DFT results

DFT (PBEsol) run on CdHgZn2S4 (Cm) finished: shortest distance from Hg to its first shell of neighbours = 2.509 Å, longest distance from Hg to its first shell of neighbours = 2.517 Å
rSCAN run on TaVSiGe (No. 25) finished: density of states within about 0.2 eV of the Fermi level = 0.436 states/eV per atom
PET-MAD-S 1.6 (machine-learned potential) run on TaWO4 (I-4m2) (remark: without LO-TO splitting) finished: highest zone-center phonon = 630 cm⁻¹
PBE+U run on Mn2SbVO6 (P-1) finished: lattice constant a = 6.015 Å, lattice constant b = 6.896 Å, lattice constant c = 7.429 Å
PET-OMat-S (machine-learned potential) run on ordered Ga0.25In0.75As (No. 160) finished: formation energy = -0.24 eV per atom
rev-vdW-DF2 run on SiCN2H5BrCl2 (Pmm2), at 0.5 GPa finished: volume = 14.6 Å³ per atom
CHGNet 0.3.0 (machine-learned potential) run on Si2CGe (No. 156), at 12 GPa finished: volume = 13.1 Å³ per atom
DFT (PBE) run on pyrophanite (MnTiO3) (R-3), +1.12% shear strain between [1-100] and [11-20] finished: mean distance to the nearest neighbour = 1.932 Å, shortest distance from Ti to its first shell of neighbours = 1.890 Å, longest distance from Ti to its first shell of neighbours = 2.122 Å